| Crystal | Space group | Theory | Remark | Mean electron effective mass [electron masses] |
|---|---|---|---|---|
| lead scandium niobate | P4/mmm | HSE06 | doubtful | 0.46 |